Simulation summary

r²SCAN+U gives CrZnP2O7 in P-1, #2 a shear elastic modulus of 52 GPa and an elastic modulus (E) of 136 GPa.